Simulation summary

When Sb-121 Mossbauer data on ordered Sr0.5Ca0.5Sb2 (Pm) is calculated with r2SCAN+rVV10, the mean isomer shift against InSb is -1.17 mm/s.